Crystal, Symmetry, Case, Functional, Result
Ba2NiCuSb2, #187, -, r2SCAN+rVV10, net magnetization 0.0 μB/atom
NaMn5Se8, #8, -, r²SCAN, E_form -0.8 eV/atom
Ca2RuAl3, R-3m, -, r²SCAN, Ca 3d partial density of states at the Fermi level per eV per Ca atom 0.39; Ru 4d partial density of states at the Fermi level per eV per Ru atom 1.29; Al 3p partial density of states at the Fermi level per eV per Al atom 0.44
La2GdAuO6, P-1, 155Gd Mössbauer spectrum, r²SCAN, δ(Gd) relative to the SmPd3 source 0.56 mm/s; Gd quadrupole coupling constant 12.51 mm/s; Gd-site Vzz 28.4 ×10²¹ V/m²; asymmetry parameter η of the Gd EFG tensor 0.20
Nb2IrZn, #47, -, r²SCAN, distance between nearest niobium atoms 2.69 angstrom; minimum Ir–Zn interatomic distance 2.76 angstrom
CaPd5In7, #44, -, r²SCAN, real part of the dielectric function at 633 nm -9.7; imaginary part of the dielectric function at 633 nm 15
CaWF5, #14, -, r2SCAN+U, convex hull distance ΔE_hull 56 meV per atom; volumetric mass density 4.89 g cm⁻³
ScMnRuSi2, #119, -, r²SCAN, imaginary part of the interband dielectric function at 0.5 eV 22; imaginary part of the interband dielectric function at 0.75 eV 20; imaginary part of the interband dielectric function at 1 eV 24; imaginary part of the interband dielectric function at 1.25 eV 32; imaginary part of the interband dielectric function at 1.5 eV 26; imaginary part of the interband dielectric function at 2 eV 21
ordered Ag2Ga2.5Al0.5, #10, -, r²SCAN, DOS at EF 0.29 per eV per atom
CoNi2Rh, #139, -, r²SCAN, E_form 0.0 eV/atom
Ba3P2S8, #164, -, r2SCAN+rVV10, electron mass m* in the basal (ab) plane 0.42 m₀; effective electron mass in the c direction 0.83 m₀
ordered SnTe0.5S1.5, #12, -, r2SCAN+rVV10 shifted to the HSE06 gap, index of refraction along b at a wavelength of 589 nm 3.32; n(589 nm) at 62° from c 3.34; RI at 589 nm (vibration direction 18° from a) 3.55